rock-salt NbC (space group Fm3̄m) was studied in r2SCAN, where its 300 K resistivity of 8-nm-wide square nanowires calculated with the r²SCAN functional equals 28.3 micro-ohm cm. α-Ta5Si3 (space group I4/mcm) was studied in r2SCAN, where its 300 K resistivity of 8-nm-wide square nanowires calculated with the r²SCAN functional equals 79.1 micro-ohm cm. Within r2SCAN, HfVB₄ (space group P6/mmm) is found to have a 300 K resistivity of 8-nm-wide square nanowires calculated with the r²SCAN functional of 17.2 micro-ohm cm. Within r2SCAN, Os₂B₃ (space group P6₃/mmc) is found to have a 300 K resistivity of 8-nm-wide square nanowires calculated with the r²SCAN functional of 14.2 micro-ohm cm. Within r2SCAN, CaF2-type CoSi₂ is found to have a 300 K resistivity of 8-nm-wide square nanowires calculated with the r²SCAN functional of 19.1 micro-ohm cm.